Q: What does HSE06 on r2SCAN geometries give for a Zn atom (bonded to 4 O; 2.69 Å from the defect) at interstitial H (charge +1; as a hydroxyl; nearest metals Ga at 2.5 Å, Zn at 2.6 Å, Zn at 2.7 Å, Ga at 2.8 Å and Zn at 3.0 Å) in amorphous Ga-Zn-O with Ga:Zn = 1:2 (remark: such values missed their lab check; a learned potential made the glass; includes a lasting rearrangement of the glass)?
A: The ⁶⁷Zn quadrupolar coupling constant C_Q is 19.0 MHz.

Task: estimate the PBEsol ΔSCF on r2SCAN+rVV10 geometries result for a C atom (in C11H20O2; bonded to H and 2 C) of reacted 2,2,6,6-tetramethyl-3,5-heptanedione (enol) (inserted into a surface Si-N bond) on amorphous Si3N4 with 4.3 NH2 and 4.3 NH per nm² (coverage 0.43 per nm²) (remark: its lab check passed, but had no case like this; one small patch, and a learned potential made the glass; the surface is metastable, as it has a lower form; other products may be lower).
Answer: C 1s binding energy (referenced to the vacuum level of the adsorbate-free surface, calibrated to one measured line) 288.08 eV

Task: estimate the r2SCAN result for the C–Hf complex (C<sub>O</sub>–Hf<sub>Al</sub>) in alpha-Al<sub>2</sub>O<sub>3</sub> [R-3c, no. 167] (ground-state structure at each charge state q) (remark: not checked against measurements).
Answer: (0/+1) thermodynamic transition level above the valence band edge 1.99 eV, pressure coefficient of the (+1/0) transition level relative to the valence band maximum 2 meV/GPa and pressure dependence of the (+1/0) level depth below E<sub>C</sub>, d(E<sub>C</sub> − E<sub>T</sub>)/dP 48 meV/GPa

Q: What does binary-encounter-Bethe (BEB) theory on G0W0 levels//ωB97X-D3(BJ) give for gaseous SiMe2(CF3) (name: dimethyl(trifluoromethyl)silicon) (remark: this method missed its lab check)?
A: The peak total electron-impact ionisation cross-section is 14.1 Å².

Task: estimate the r2SCAN on HSE06 geometries result for the Al–H complex (Al<sub>Ti</sub>–H<sub>i</sub>) in rutile TiO<sub>2</sub> (charge +1, spin 1/2, about C1 symmetry, nucleus: O with 2 Ti at 1.86 to 2.06 Å and 1 Al at 1.90 Å, 2.66 Å from the atom with the most spin).
Answer: quadrupolar coupling constant χ of oxygen-17 -1.77 MHz and Voronoi spin population of the atom 0.038 electrons

Task: estimate the rev-vdW-DF2 result for solid C10H16N2S4Te (SMILES S=C(S[Te]SC(=S)N1CCCC1)N1CCCC1) (molecular crystal, space group P21/c, 4 formula units per primitive cell).
Answer: ρ<sub>calc</sub> 1.895 g/cm^3 and unique-axis cell parameter 11.657 Å

Task: estimate the ωB97M-V/SMD//B3LYP-D4 result for the aqueous cleavage of the Si-O bond of the silicon oxynitride cluster model Si(NH<sub>2</sub>)<sub>2</sub>(OH)-OSiH<sub>3</sub> by HF<sub>2</sub>⁻ with NH<sub>4</sub>⁺ (extra explicit H2O: 3, etchant: 1 mol/L, preassociated, mechanism: associative) (remark: this method missed its lab check; probably overstates the barrier, as another protonated group would leave first).
Answer: Gibbs free energy of activation ΔG‡ at 25 °C for the greatest climb from the reactants or any previously reached minimum 89.1 kJ/mol and log10 of the Eyring rate constant per bond (s⁻¹) at 25 °C and 1 M preassociated etchant -2.8

Q: What does LAK on r2SCAN geometries give for a Zn atom (neighbours O at 1.90, 1.98 and 2.12 Å; H at 1.75 Å; nearest metal In at 3.04 Å; 1.75 Å from the defect) at interstitial H (charge -1; as H on metal; nearest metals Zn at 1.8 Å, In at 1.8 Å, Zn at 3.2 Å, Ga at 3.4 Å and Ga at 3.7 Å) in amorphous In-Ga-Zn oxide (In:Ga:Zn = 4:1:1) (remark: such values missed their lab check; a learned potential made the glass; usually not the lowest form at this charge; includes a lasting rearrangement of the glass)?
A: The ⁶⁷Zn quadrupolar coupling constant C_Q is -29.5 MHz and the η<sub>Q</sub> is 0.72.

Q: What does HSE06 ΔSCF on r2SCAN+rVV10 geometries give for an N atom (in C4H12N2Zr; bonded to 2 C and Zr; one of 2 alike) of the adsorbed product of the step O-H* + O-Zr(NMe2)3* → (O)2Zr(NMe2)2* + HNMe2 (earlier: Zr(NMe2)4 binds at O-H and loses NMe2 as HNMe2) on hydroxylated hexagonal La<sub>2</sub>O<sub>3</sub>(0001) (10.0 OH/nm²) (adsorbed at a surface density of 0.83 × 10¹⁴ per cm²) (remark: not checked against measurements; one of several forms of this termination; the surface is metastable, as it has a lower form; the product may have lower forms; a little less sure, as it converged slowly)?
A: The N 1s binding energy shift with respect to N bound to 2 C and one Zr in gas-phase TDMAZr is -1.93 eV.

Q: What does PBEsol give for Co diffusion in Rh (bulk) (remark: the same calculation in r2SCAN missed its lab check)?
A: The Co–V pair migration energy (Rh sites) is 1.74 eV.

Task: estimate the rev-vdW-DF2 result for ruthenocene on a clean copper (110) surface (molecular adsorption, coverage 0.93 nm⁻²) (remark: the same calculation in r2SCAN+rVV10 missed its lab check; partly dissociated, with a bond stretched by over 18%).
Answer: adsorption energy (negative if bound) -0.55 eV

Task: estimate the r2SCAN molecular dynamics result for the recoil ejection of GeF from the surface of p(2×2)-reconstructed Ge(100) slab (initially adsorbate-free, tilted dimers) with HF added at an areal density of 1.6 nm⁻² (recoil: 6.676 eV to whole GeF, direction: outward normal, Ge-Ge bonds to surface: 3, depth of group's Ge below highest atom: 1.68 Å, cell: 1.28 nm², temperature: 0 K, one trajectory).
Answer: backward pull on the GeF unit 14.8 fs into the trajectory 2.65 eV/Å, backward pull on the GeF unit 29.8 fs into the trajectory 3.14 eV/Å, backward pull on the GeF unit 47.8 fs into the trajectory 1.64 eV/Å, backward pull on the GeF unit 67.3 fs into the trajectory 1.15 eV/Å, backward pull on the GeF unit 89.8 fs into the trajectory 1.10 eV/Å and backward pull on the GeF unit 115.3 fs into the trajectory 0.98 eV/Å

Q: What does LAK on r2SCAN geometries give for an O atom (bonded to 3 In and 1 Zn; 2.71 Å from the defect) at an O vacancy with one H 3.4 Å away (charge -1; as H on metal; the missing O was bonded to 2 In, 1 Ga and 1 Zn; the metals nearest to the vacant site are In at 1.5 Å, In at 1.8 Å, In at 2.6 Å, In at 2.8 Å and Ga at 3.4 Å) in amorphous In-Ga-Zn-O (In:Ga:Zn = 2:3:1) (remark: such values missed their lab check; a learned potential made the glass; metals trap two of the electrons, and in HSE06 such forms are almost never as stable as charge +1)?
A: The ¹⁷O NMR quadrupolar coupling parameter C_Q is -2.25 MHz.

Task: estimate the LDA result for wurtzite AlN co-doped with Mg (16.7% of cation sites) and Hf (16.7% of cation sites) (ε = 0% (biaxial), (0001) film, Al<sub>32</sub>Mg<sub>8</sub>Hf<sub>8</sub>N<sub>48</sub> SQS supercell, collective wurtzite-to-wurtzite inversion via the layered-hexagonal geometry) (remark: the same calculation in r2SCAN+rVV10 missed its lab check; real films switch at far lower fields).
Answer: intrinsic coercive field from the maximum slope of the switching path, forward 21.8 MV/cm and intrinsic coercive field from the maximum slope of the switching path, backward 21.3 MV/cm

Q: What does HSE06 ΔSCF on r2SCAN+rVV10 geometries give for a surface O atom (bonded to H and 3 Cu; donating an H bond to O; 0.2 Å below the adsorbate-free surface's top heavy atom) beside reacted CF3COOH (split into C2F3O2 (on Cu) and H (on O)) on pristine Cu<sub>2</sub>O (111) facet (adsorbed at a surface density of 0.81 × 10¹⁴ per cm²) (remark: its lab check passed, but had no case like this; another termination may be more stable; the surface is metastable, as it has a lower form; includes a rearrangement of the slab; other products may be lower)?
A: The O 1s binding energy (referenced to the vacuum level of the adsorbate-free surface, calibrated to one measured line) is 537.03 eV and the O 1s binding energy shift relative to the substrate peak is 1.36 eV.

Q: What does LAK on r2SCAN geometries give for an O atom (bonded to 1 In and 3 Zn; 3.44 Å from the defect) at an O vacancy (charge 0; the missing O was bonded to 4 Zn; nearest metals Zn at 1.6 Å, Zn at 1.9 Å, Zn at 1.9 Å, Zn at 3.0 Å and In at 3.6 Å) in amorphous In-Ga-Zn-O (In:Ga:Zn = 1:1:4) (remark: such values missed their lab check; a learned potential made the glass; the sign means little, as η is near 1)?
A: The ¹⁷O NMR quadrupolar coupling parameter C_Q is 2.53 MHz.